Calculated properties

| Crystal | Space group | System | Method | Remark | Result | experimental value |
|---|---|---|---|---|---|---|
| In4AlN5 | R3m | -4.5% uniaxial strain along [1-100], other dimensions held | HSE06 | - | calculated smallest direct gap 0.966 eV; energy relative to the unstrained cell 24.21 meV/atom; uniaxial stress, positive in tension -12.14 GPa | - |
| Sc2CoIn | Cmmm, no. 65 | - | r2SCAN | doubtful: it relaxed to a cell whose proportions differ from the given one's by over 8% | net magnetic moment 0.24 μB/atom | - |
| chalcopyrite AgInSe2 | - | - | r²SCAN+SOC | doubtful: it includes the strain energy of another functional's geometry | formation energy -0.53 eV/atom | formation enthalpy -241.8 kJ/mol |
| Zr2C | P-31m, no. 162 | - | r²SCAN+SOC | - | calculated band gap 0.00 eV | - |